Calculated properties

According to DFT (PBE), La3O6Sc in R-3 (-1.5% equibiaxial strain in (11-20)) has an atomic volume of 16.5 Å³ per atom.
According to DFT (PBEsol), AgGaH6K2 in Fm-3m (pressurized to 9 GPa) has an atomic volume of 10.2 Å³ per atom.